Sc3Pd7 (C2/m), (100) surface, 14.1 Å film / DFT-PBEsol / surface energy γ: 1.61 J/m^2
Nb3Au (P4/mmm), (110) surface, 9.5 Å film / PET-OMAD-S (machine-learned potential) / surface energy γ: 1.97 J/m^2